- NdAsO4 (space group P21/c), (011) surface: r2SCAN (remark: 4f levels left out) χ (semilocal DFT) 2.71 eV, ionisation energy I at the semilocal level 7.76 eV
- Ca5Al2Sb6 (space group Pbam, orthorhombic), (110) surface: r2SCAN+rVV10 (remark: about 0.6 eV less on a face of like energy) χ (semilocal DFT) 4.28 eV, ionisation energy I at the semilocal level 4.62 eV